formula  theory  length of the breaking Ru-H bond in the transition state [Å]  magnitude of the imaginary frequency at the transition state in the rigid-slab approximation [cm⁻¹]  q_Bader(ads) at the TS [e]  E_ZPE(TS) − E_ZPE(IS) [eV]
cleavage of hydrogen from surface-bound RuH(PF3)2, with Ru(PF3)2 and H both staying adsorbed, on RuAl(100) terminated by aluminum  rev-vdW-DF2  2.15  282  -2.23  -0.08